Computed values

Crystal	Space group	Method	Remark	Result
cubic HfNbO6Sr2	Fm-3m, #225	r2SCAN meta-GGA	-	N(EF) including spin-orbit coupling 0.24 per eV per atom
rhombohedral B2Fr2HfO6	R-3m, #166	r2SCAN meta-GGA	-	E_f -2.77 eV/atom
orthorhombic Ni3Pt2Rh3	Pmmm, #47	r2SCAN meta-GGA	-	atomic volume 13.2 Å³ per atom
NaCrU2O8	Cmmm	r2SCAN+U	-	calculated Eg (direct) 1.79 eV; calculated fundamental gap including spin–orbit effects 1.51 eV
monoclinic Cr2O7Ti2	C2/m, #12	r2SCAN+U	-	E above hull 152 meV per atom; density 3.89 g/cm3
Ni4BiSb12	Im-3	r2SCAN meta-GGA	-	CIELAB lightness L* 83; colour parameter a* 0.00; color parameter b* -1; C* (CIELAB color) 1
TiTa2Ir9	P4/mmm	r2SCAN meta-GGA	metallic, and in good metals electrons carry most of the heat	bulk modulus divided by modulus of rigidity 1.58; speed of longitudinal sound waves 5.56 km/s; vt 3.26 km/s; mean sound speed 3.61 km/s; θ_Debye 440 K; minimum lattice thermal conductivity 1.1 W/(m K)
trigonal Br9Cd2Cs3Ge	P-3m1, #164	r2SCAN+rVV10 shifted to the HSE06 gap	-	calculated absorption onset relative to the band gap 1.27 eV; E_onset (direct absorption, α = 10/μm) 3.04 eV; direct contribution to the absorption coefficient at 589 nm 0.00 per μm; ideal solar cell efficiency for a 0.5 μm thick absorber with direct absorption only 2.7 %
rhombohedral Ag16InSr2	R3m, #160	r2SCAN meta-GGA	-	average partial charge on strontium by Bader partitioning 1.44 e; average partial charge on silver by Bader partitioning -0.20 e; average partial charge on indium by Bader partitioning 0.33 e
tetragonal B2Mg2NbRh5	P4/mbm, #127	r2SCAN meta-GGA	-	magnitude of e²qQ/h at the Nb site 51.2 MHz; frequency of the uppermost Nb NQR line 8.53 MHz; principal component of the electric field gradient at the boron site -0.18 ×10²¹ V/m²; ηQ(B) 0.69; magnitude of e²qQ/h at the B site 0.173 MHz; frequency of the uppermost B NQR line 0.093 MHz
monoclinic Fe5Li6O12	C2, #5	r2SCAN+U	-	volume magnetization μ0M 0.67 T
orthorhombic Au2GeSr	Cmcm, #63	HSE06 hybrid DFT	-	calculated energy band gap 0.00 eV
tetragonal As4BeSi2Zn	I-4, #82	r2SCAN meta-GGA	-	incompressibility 80 GPa
trigonal BaO6Pa2	P-3m1, #164	r2SCAN shifted to the HSE06 gap	-	E_onset (direct absorption, α = 1/μm) 5.03 eV; calculated absorption onset relative to the band gap 0.13 eV; E_onset (direct absorption, α = 10/μm) 5.09 eV; direct contribution to the absorption coefficient at 589 nm 0.00 per μm; ideal solar cell efficiency for a 0.5 μm thick absorber with direct absorption only 0.0 %
hexagonal Ca6CrN5	P63/mcm, #193	r2SCAN shifted to the HSE06 gap	-	calculated absorption onset relative to the band gap 0.00 eV; E_onset (direct absorption, α = 10/μm) 2.82 eV; direct contribution to the absorption coefficient at 589 nm 5.0 per μm; ideal solar cell efficiency for a 0.5 μm thick absorber with direct absorption only 19.5 %
Hf6CrGa2	P-62m	r2SCAN + SOC	-	magnetocrystalline anisotropy constant 0.35 MJ/m³; magnetic anisotropy energy (MAE) 0.38 meV per magnetic atom